Computed values

With r²SCAN, we obtain for KGdGeS4 (P21) a formation energy of -1.45 eV/atom.

With HSE06, we obtain for RbTaO₂(SeO₄) (P2₁/m, No. 11) a theoretical band gap of 5.00 eV.

With r²SCAN, we obtain for Mn₅Rh₇Te₂ (R3̄m, No. 166) a largest atomic moment of 4.09 μB, a magnetisation of 1.43 T, a size of the spin polarisation at Fermi level of 90 % and a lead of parallel spins over the best other order of 13 meV per magnetic atom.

Calculations on RhPt4Al3 (Pbam) with PBE yield a formation energy of -0.91 eV/atom.

Calculations on MnPdF5 (C2/c) with r2SCAN+U yield a formation energy of -2.16 eV/atom.

Calculations on Ta₂Be₂B₂H (P6̄m2, No. 187) with r²SCAN yield a net magnetic moment of 0.00 μB/atom.

With r²SCAN, we obtain for K₃YIr₂O₉ (P3̄m1, No. 164) a volume of 13.2 Å³/atom.

Calculations on Hf₅Ni₈Ga₃ (Pm3̄m, No. 221) with PBE yield a bulk modulus of 150 GPa.

With HSE06, we obtain for LaBiO₃ (P2₁/m, No. 11) a theoretical band gap of 4.01 eV.

Calculations on Ag₂CaSiSe₄ (I4̄2m, No. 121) with HSE06 yield a formation energy of -0.80 eV/atom.

Calculations on Na₃MoRh₂As₃ (P2₁/m, No. 11) with r²SCAN yield a formation energy of -0.53 eV/atom.

Calculations on Mg₂MnH₇ (Cmcm, No. 63) with PBE yield a volume of 7.3 Å³/atom.

With r²SCAN, we obtain for Al₂W₃O₁₂ (R32, No. 155) a theoretical band gap of 4.45 eV.

With r2SCAN+rVV10, we obtain for CuSbCl₆ (R3, No. 146) a net magnetic moment of 0.00 μB/atom.

With r2SCAN+rVV10, we obtain for TlCoMn₃O₈ (R3m, No. 160) a formation energy of -1.78 eV/atom.

Calculations on Fe₃O₂F₅ (P1̄, No. 2) with r2SCAN+U yield a formation energy of -2.30 eV/atom.

With HSE06, we obtain for KTl₃F₆ (Fm3̄m, No. 225) a formation energy of -2.05 eV/atom.

With PBE, we obtain for CaTbMg₂ (Fm3̄m, No. 225) a density of 3.53 g/cm³, an energy above competing phases of 24 meV/atom and a states at Fermi level of 1.00 per eV per atom.

With PBE, we obtain for TaNiSi₂ (Cmcm, No. 63) a volume of 13.9 Å³/atom.

With PBEsol, we obtain for Li₃PO₂F₄ (Ama2, No. 40) (compare: mixture) a band gap in PBEsol of 6.31 eV.

With r²SCAN, we obtain for LuTi4C5 (R-3m) a bulk modulus of 231 GPa.

Calculations on NaAgI₂ (Cmmm, No. 65) with r²SCAN yield a formation energy of -0.86 eV/atom.

With HSE06, we obtain for NaBaSb (P6₃/mmc, No. 194) a theoretical least direct gap of 1.23 eV.

With r2SCAN+rVV10, we obtain for Hg₃IBr₅ (Cmc2₁, No. 36) a bulk modulus of 12 GPa.